According to AMSET without the carriers' screening of phonons (r²SCAN's bands fitted to HSE06's, with spin-orbit coupling), tetragonal Ga₄GeSb₂Te (I4̄2m, tetragonal) has a peak thermoelectric power factor (PF) for holes along the most favorable axis calculated with AMSET at 600 K of 39.2 μW/(cm K²) and a σ (p = 10¹⁹ cm⁻³, 600 K, AMSET) of 216 S/cm.